Simulation summary

Formula & Symmetry & System & Method & Remark & Result \\
\hline
AlCuRu & F-43m & substitutional iron on the ruthenium site, 1-in-8 replacement & AM05 & doubtful: the moment doesn't fit the electron count, so bands are partly filled on this k-mesh & net spin moment of the cell 2.445 μB; largest spin moment on one atom 2.592 μB \\
LiFeC2O6 & R-3 & S substituting for O, 1 in 24 & DFT (PBEsol) & not the ground state & net spin moment of the cell 20 μB; largest spin moment on one atom 3.928 μB \\
Ga3NPAs & P3m1 & neutral H interstitial, 48-atom cell & DFT (PBEsol) & doubtful: the moment doesn't fit the electron count, so bands are partly filled on this k-mesh & net spin moment of the cell 0.615 μB; largest spin moment on one atom 0.033 μB \\
AlGaBeSe4 & I-4 & substitutional lead on the aluminum site, 1-in-8 replacement & HSE06 hybrid DFT & doubtful & net spin moment of the cell 1 μB \\
FePS & P21/c & Si substituting for P, 12.5% Si & OFR2 & - & net spin moment of the cell 0.995 μB; largest spin moment on one atom 0.719 μB \\
Al2NP & P3m1 & substitutional tin on the phosphorus site (site 2 of 2), 1-in-8 replacement & DFT (PBEsol) & doubtful & net spin moment of the cell 0.102 μB; largest spin moment on one atom 0.006 μB \\
scheelite-type strontium chromate & - & substitutional vanadium on the chromium site, dopant: V, 25% & r²SCAN+rVV10 & - & net spin moment of the cell 1 μB; largest spin moment on one atom 0.212 μB \\
CrY3BeS7 & P63 & substitutional antimony on the sulfur site (site 2 of 3), 1-in-14 replacement & DFT-LDA & not the ground state & net spin moment of the cell 5.05 μB; largest spin moment on one atom 2.547 μB \\